## α-cristobalite SiO2(101) terminated by 4.9 non-geminal single silanol groups per nm², reaction O-Hf(MeCp)2(OMe)* + H2O → O-Hf(MeCp)(OH)(OMe)* + MeCpH (co-reactant's ligand exchange; following O-H* + Hf(MeCp)2Me(OMe) → O-Hf(MeCp)2(OMe)* + CH4; the grafted Hf is bonded to one O of the surface), in-plane supercell area 1.63 nm²
r²SCAN+rVV10 results
Hf-O bond length of the newly formed bond in the product: 1.93 Å